DFT results

| Compound | Case | Theory | Remark | Result |
|---|---|---|---|---|
| freestanding (001)-oriented tetragonal ZrO₂ (P42/nmc) thin film with a thickness of 6 cation layers | indexed on a 3.6 × 3.6 × 5.2 Å cell, with 2 × (O replaced by 2 F) on each face per 26 Å² cell | r2SCAN+rVV10 | not checked against measurements; the bare film is only metastable; it may have no barrier to the lower form; only metastable | substitution energy per O replaced with 2 F, relative to the clean slab, with HF as reactant and H₂O as by-product (negative if exothermic) -2.036 eV; ionisation potential shift relative to the clean slab (measured from the bulk valence band maximum, averaged over the two faces) 0.59 eV |
| unsupported (001) nanosheet comprising 6 cationic layers of orthorhombic Pca21-Hf₀.₅Zr₀.₅O₂ | polar axis c, Hf and Zr in alternate planes, with 1 × (OH⁻ added on the positive face and H⁺ added on the negative face) per 26 Å² cell | LDA on r2SCAN+rVV10 geometries | not checked against measurements; rough, as the bare film leaves this phase | reaction energy relative to the bare film per pair of charges added to the surfaces, with uptake of H₂O (negative if favorable) -1.429 eV |
| a free-standing (011) film of 8 cation layers cut from polar orthorhombic (Pca21) HfO2 | polar axis c, with 3 HF taken up on each face per 37 Å² cell | PBEsol on r2SCAN+rVV10 geometries | not checked against measurements; includes the effect of the field from its faces' net charge; the bare film is only metastable | E_ads per HF on the clean slab (negative if exothermic) -1.896 eV |